DFT results

Q: What does r2SCAN meta-GGA give for the (100) surface of Th4Ge3N2 (C2/m)?
A: The specific surface energy is 1.20 J/m².

Q: What does AFQMC on cohesion (with the RPA's size correction) give for ordered Sn0.5Ge0.5S2 (I-4)?
A: The AFQMC atomization energy per atom is 3.67 eV/atom and the correlation share of E_coh is 46.8 %.